Computed values

DFT-r2SCAN run on La3In (No. 194) finished: magnetic polarization J = 0.062 T, P(EF) = 13 %
DFT-r2SCAN run on KNaNbF6 (No. 15) finished: magnetic polarization J = 0.075 T
DFT-r2SCAN run on MgPd8Au2 (No. 12) finished: magnetic polarization J = 0.064 T, P(EF) = -29 %
r2SCAN+U run on MgV6O15 (No. 8) finished: magnetic polarization J = 0.087 T, P(EF) = 100 %
DFT-r2SCAN run on FrK2Yb(PO4)2 (P-3m1) finished: magnetic polarization J = 0.053 T
DFT-r2SCAN run on NiSbSe (No. 31) finished: magnetic polarization J = 0.054 T, P(EF) = -5 %
r2SCAN+U run on CrPO4 (chromic phosphate) (No. 62) finished: magnetic polarization J = 0.54 T
DFT-r2SCAN run on CrNi6Pd (No. 123) finished: magnetic polarization J = 0.43 T, P(EF) = -49 %
r2SCAN+U+rVV10 run on MnHfF6 (C2/m) finished: magnetic polarization J = 0.53 T
DFT-r2SCAN run on Li4RuSiO6 (No. 5) finished: magnetic polarization J = 0.23 T
DFT-r2SCAN run on Ca2MnPd3Ge4 (No. 115) finished: magnetic polarization J = 0.21 T, P(EF) = 8 %
DFT-r2SCAN run on Ni5Pt2 (No. 15) finished: magnetic polarization J = 0.64 T, P(EF) = -72 %
DFT-r2SCAN run on MoPd6Pt (Amm2) finished: magnetic polarization J = 0.035 T, P(EF) = 12 %
DFT-r2SCAN run on CsLiAmO3 (No. 63) finished: magnetic polarization J = 0.57 T, P(EF) = 100 %
DFT-r2SCAN run on Nb5Se8 (No. 194) finished: magnetic polarization J = 0.062 T, P(EF) = 22 %
DFT-r2SCAN run on Ba2YPdO6 (No. 225) finished: magnetic polarization J = 0.080 T, P(EF) = -99 %